{"compound": "Y₇ScCr₈Te₈O₄₈(0001) slab", "space_group": "P1̄, triclinic", "method": "r²SCAN+U", "E_surf [J/m²]": 1.50}
{"compound": "FeCo₇(110) slab", "space_group": "Fm3̄m, cubic", "method": "r2SCAN", "E_surf [J/m²]": 2.76}
{"compound": "Te₁₇Se₁₂(11̄0) slab", "space_group": "P1, triclinic", "method": "r²SCAN+rVV10", "E_surf [J/m²]": 0.22}
{"compound": "Ho3GeSe2", "space_group": "Immm", "system": "(103) surface", "method": "r²SCAN+rVV10", "E_surf [J/m²]": 0.90}